## LaO(O2) (Cmcm, No. 63)
DFT (r2SCAN) results
single-crystal elastic constant C44: 56.2 GPa
single-crystal elastic constant C55: 65.4 GPa
single-crystal elastic constant C66: 12.0 GPa

## Ca3As4 (Fdd2, No. 43)
r2SCAN+rVV10 results
single-crystal elastic constant C44: 31.9 GPa
single-crystal elastic constant C55: 23.9 GPa
single-crystal elastic constant C66: 33.3 GPa

## Mg2Pd3Au (Cmmm, No. 65)
DFT (r2SCAN) results
single-crystal elastic constant C11: 183 GPa
single-crystal elastic constant C12: 90.6 GPa
single-crystal elastic constant C13: 118 GPa
single-crystal elastic constant C22: 177 GPa
single-crystal elastic constant C23: 110 GPa
single-crystal elastic constant C33: 153 GPa

## Ba2CaCuGa2F14 (C2/c, No. 15)
DFT (r2SCAN) results
single-crystal elastic constant C11: 97.6 GPa
single-crystal elastic constant C12: 49.7 GPa
single-crystal elastic constant C13: 32.4 GPa
single-crystal elastic constant C22: 110 GPa
single-crystal elastic constant C23: 37.4 GPa
single-crystal elastic constant C33: 115 GPa

## Ba2GeO4 (P21/c, No. 14)
DFT (r2SCAN) results
single-crystal elastic constant C46: -3.3 GPa

## ZrTiPd (I4mm, No. 107)
DFT (r2SCAN) results
single-crystal elastic constant C11: 211 GPa
single-crystal elastic constant C12: 83.0 GPa
single-crystal elastic constant C13: 127 GPa
single-crystal elastic constant C33: 145 GPa
single-crystal elastic constant C44: 67.8 GPa
single-crystal elastic constant C66: 47.4 GPa

## Hf2ON2 (P1, No. 1)
DFT (r2SCAN) results
single-crystal elastic constant C44: 110 GPa
single-crystal elastic constant C55: 104 GPa
single-crystal elastic constant C66: 106 GPa
single-crystal elastic constant C14: -1.6 GPa
single-crystal elastic constant C15: -0.6 GPa
single-crystal elastic constant C16: 2.0 GPa

## NiTeSe4 (C2/m, No. 12)
r2SCAN+rVV10 results
single-crystal elastic constant C46: -1.2 GPa